At the v2-sregTM level, the BaPd2Au (11-20) surface (R-3m, no. 166) (11.6 Å film) shows a density of states within about 0.2 eV of the Fermi energy of 0.384 states/eV per atom. According to optB88-vdW, In7N2PAs4 (Imm2, no. 44) (remark: doubtful: it includes the strain energy of another functional's geometry) has a heat of formation of -0.02 eV/atom. According to HSE12, the (010) surface of Sr2UCu2S5 (C2/m) (3.9 Å film) has a total magnetic moment per atom of 0.20 Bohr magnetons per atom. At the DFT (r2SCAN) level, a neutral vacancy on the Ga sublattice in a sheet of GaAlSe3 (30-atom cell) shows a net μ_spin per cell of 1 Bohr magnetons and a maximum local spin moment of 0.256 Bohr magnetons. According to PET-OMAD-S (machine-learned potential), Hg4Si3GeS4 (Cm) has a G_VRH of 13.18 GPa, a Young's modulus E in the Hill approximation of 33.74 GPa, an ω_max(Γ) of the simulation cell of 360.9 cm-1, a mixing enthalpy with respect to Pmn21 HgGeS and Pmn21 HgSiS of -0.226 meV atom⁻¹, a polycrystalline Poisson's ratio ν (Hill average) of 0.280 and a longitudinal acoustic velocity (polycrystalline average) of 2.441 km/s. At the AM05 level, Ba3In2Bi2Sb2 (Cm) (remark: doubtful: it includes the strain energy of another functional's geometry) shows a heat of formation of -0.73 eV/atom. According to vdW-DF-C09, Zr4Ti4CuAg3 (Cm) (remark: doubtful: it includes the strain energy of another functional's geometry) has a heat of formation of -0.07 eV/atom. According to DFT (r2SCAN), In incorporated on the Sn sublattice (7-fold site) in Pt3Sn2 (Cmcm, no. 63) (1 in 12) has a substitutional energy of 0.14 eV. According to DFT (r2SCAN), the (110) surface of Ta3V2C5 (I4/mmm) (6.5 Å film) has a surface energy σ of 1.56 J m⁻². According to MACE-MPA-0 (machine-learned potential), BaOsCoO6 (P312, no. 149) has a G_VRH of 34.24 GPa, a Young's modulus E in the Hill approximation of 90.78 GPa, a C11 of 159.9 GPa, a C12 of 76.03 GPa, a C13 of 51.58 GPa and a C33 of 119.3 GPa. According to SOGGA, FePtCu (Imm2, no. 44) has a density of states within about 0.4 eV of the Fermi energy of 0.637 states/eV per atom, a spin polarization around the Fermi energy of -46.78 % and a maximum local spin moment of 2.940 Bohr magnetons. According to GLLB-SC, Ca4H6BrCl (C2/m) (remark: doubtful) has an effective mass of electrons of 0.74 m_0. At the DFT (PBEsol) level, SrY3Pd4 (Cm) (remark: doubtful: it relaxed to a cell whose proportions differ from the given one's by over 8%) shows a density of states within about 0.4 eV of the Fermi energy of 0.628 states/eV per atom and a mixing enthalpy with respect to Cmcm YPd and Cmcm SrPd of 42.04 meV atom⁻¹. According to DFT (PBEsol), Cd incorporated on the Zn sublattice in SrZnOTe (P2_1, no. 4) (1 in 8) has a substitutional energy of 0.42 eV. According to hybrid DFT (HSE06), the BaYCuSe3 (010) surface (P2_1/m, no. 11) (4.1 Å film) has an E_vac − E_VBM of 5.54 eV. At the DFT (PBEsol) level, a neutral vacancy on the In sublattice in IrInO4 (I4_1md, no. 109) (24-atom cell, from the pure elements) shows a defect formation energy of 5.74 eV. According to r2SCAN+D4, In18Ga6SbSe23 (P31m, no. 157) (remark: doubtful) has a maximum local spin moment of 0.034 Bohr magnetons. At the SevenNet-l3i5 (machine-learned potential) level, a neutral Ga antisite on the In site (site 2 of 2) in In3Ga5As8 (Fmm2, no. 42) (32-atom cell, from the pure elements) shows a defect formation energy of -0.18 eV. According to hybrid DFT (HSE06), KPbF2Br (Cmcm) (remark: doubtful) has a directionally averaged hole effective mass (harmonic mean) of 2.117 m_0. At the DFT (r2SCAN) level, Re incorporated on the Si sublattice (site 1 of 2) in 4H-SiC (P6_3mc, no. 186) (1 in 16) (remark: doubtful) shows a maximum local spin moment of 0.533 Bohr magnetons. At the vdW-DF-C09 level, Li incorporated on the Mn sublattice (next to 4 Co and 4 Mn) in Mn2CoAl (F-43m, no. 216) (1 in 16) (remark: doubtful: the moment doesn't fit the electron count, so bands are partly filled on this k-mesh) shows a net μ_spin per cell of 53.85 Bohr magnetons and a maximum local spin moment of 3.268 Bohr magnetons. At the DFT (r2SCAN) level, Ni incorporated on the Ir sublattice in Cu3Au-type TiIr3 (1 in 24) shows a density of states within about 0.4 eV of the Fermi energy of 0.694 states/eV per atom. At the DFT (PBEsol) level, Se substituting for Te (site 1 of 2) in Pb5S2Te3 (C2/m) (1 in 9) shows a substitutional energy of -0.31 eV. According to r2SCAN+SOC, In substituting for Al in Ni2Cu3Al3 (P-62m) (1 in 9) has a density of states within about 0.4 eV of the Fermi energy of 0.290 states/eV per atom.